Calculated properties

Q: What does HSE06 hybrid DFT give for Hf-site B in monoclinic hafnium oxide (charge 0, spin 1/2, about C1 symmetry, nucleus: O with 3 Hf at 2.08 to 2.19 Å and 1 O at 2.19 Å, 2.19 Å from the atom with the most spin)?
A: The principal ¹⁷O hyperfine value (smallest in size) is -6.30 MHz, the principal ¹⁷O hyperfine value (middle in size) is -7.18 MHz, the principal ¹⁷O hyperfine value (largest in size) is -158 MHz and the core-polarization part of the isotropic ¹⁷O hyperfine coupling is 43.1 MHz.